Ag3LiS2Se2Ti (Cmm2, orthorhombic) was studied in PBEsol+U (remark: doubtful: the cell and its end members may not have kept one structure), where its mixing energy relative to LiAg3TiSe4 and LiAg3TiS4 in the P-43m structure equals -1.44 meV per atom.